[ωB97M-V//ωB97X-D3(BJ)] gas-phase dissociative ionization e⁻ + BCl2(OSiMe3) → BCl(OSiMe3)⁺ + Cl + 2 e⁻ (remark: not checked against measurements): thermodynamic energy threshold E_thr at 0 K = 11.01 eV
[PBE0-D3(BJ)//ωB97X-D3(BJ)] gas-phase dissociative electron attachment e⁻ + MoCp2H2 → MoCp2H⁻ + H (remark: not checked against measurements): thermodynamic energy threshold E_thr at 0 K = 2.14 eV
[PBE0-D3(BJ)//ωB97X-D3(BJ)] the gas-phase dissociative electron attachment e⁻ + ZrCl(OH)2 → Zr(OH)2 + Cl⁻ (remark: not checked against measurements; a ground state's spin is unsure): thermodynamic energy threshold E_thr at 0 K = 1.88 eV
[r2SCAN-D4//ωB97X-D3(BJ)] dissociative electron capture by gaseous LaCl3 to give LaCl2 + Cl⁻ (remark: not checked against measurements): thermodynamic energy threshold E_thr at 0 K = 1.69 eV
[ωB97M-V//ωB97X-D3(BJ)] gas-phase dissociative attachment (e + CoH(CO)3 → CO + CoH(CO)2⁻) (remark: not checked against measurements; unsure, as CCSD(T) disagrees; the double hybrid and the other functionals disagree): thermodynamic energy threshold E_thr at 0 K = -0.05 eV
[CCSD(T)//ωB97X-D3(BJ)] the gas-phase dissociative electron attachment e⁻ + SiH3(NEtMe) → SiH2(NEtMe) + H⁻ (remark: not checked against measurements): thermodynamic energy threshold E_thr at 0 K = 3.06 eV
[PBE0-D3(BJ)//ωB97X-D3(BJ)] reaction ReO3Cl(g) + e⁻ → ReO2Cl⁺(g) + O(g) + 2e⁻ (remark: not checked against measurements): thermodynamic energy threshold E_thr at 0 K = 15.64 eV
[B2GP-PLYP-D3(BJ)//ωB97X-D3(BJ)] gas-phase dissociative attachment (e + CH2(SiCl3)2 → SiCl3 + SiCl3CH2⁻), parent molecule: bis(trichlorosilyl)methane (remark: not checked against measurements): thermodynamic energy threshold E_thr at 0 K = 1.83 eV
[PBE0-D3(BJ)//ωB97X-D3(BJ)] the gas-phase dissociative electron attachment e⁻ + FeOCl2 → FeCl2⁻ + O (remark: not checked against measurements): thermodynamic energy threshold E_thr at 0 K = 0.21 eV
[PBE0-D3(BJ)//ωB97X-D3(BJ)] electron-impact ion-pair formation from gas-phase Co(SiCl3)(CO)3 yielding Co(CO)3⁺ and SiCl3⁻ (remark: not checked against measurements): thermodynamic energy threshold E_thr at 0 K = 6.55 eV
[r2SCAN-D4//ωB97X-D3(BJ)] gas-phase dissociative ionization e⁻ + GeMe(SiH3) → Ge(SiH3)⁺ + CH3 + 2 e⁻ (remark: not checked against measurements): thermodynamic energy threshold E_thr at 0 K = 10.16 eV
[PBE0-D3(BJ)//ωB97X-D3(BJ)] the gas-phase dissociative ionization e⁻ + IF3 → IF2⁺ + F + 2 e⁻ (remark: not checked against measurements): thermodynamic energy threshold E_thr at 0 K = 12.83 eV
[CCSD(T)//ωB97X-D3(BJ)] dissociative electron capture by gaseous SiHClBrI to give SiHClI + Br⁻ (remark: not checked against measurements): thermodynamic energy threshold E_thr at 0 K = 0.57 eV
[B2GP-PLYP-D3(BJ)//ωB97X-D3(BJ)] gas-phase ion-pair formation e⁻ + SnCl2(thf) → SnCl2⁻ + THF⁺ + e⁻, thf: tetrahydrofuran (remark: not checked against measurements): thermodynamic energy threshold E_thr at 0 K = 8.69 eV
[ωB97M-V//ωB97X-D3(BJ)] gas-phase ion-pair formation e⁻ + Ru(CNMe) → Ru⁺ + CNMe⁻ (as loosely held pieces) + e⁻, CNMe: methyl isocyanide (remark: not checked against measurements; an atom's spin-orbit lowering may be too small): thermodynamic energy threshold E_thr at 0 K = 8.85 eV
[B2GP-PLYP-D3(BJ)//ωB97X-D3(BJ)] dissociative electron capture by gaseous TiOF2 to give TiOF + F⁻ (remark: not checked against measurements): thermodynamic energy threshold E_thr at 0 K = 3.09 eV